First-principles data

Formula	Space group	Functional	Theoretical electronic band gap [eV]
Al5W	P6_322	GGA-PBEsol	0.00
Hf4Mo	C2/m	HSE06 hybrid DFT	0.00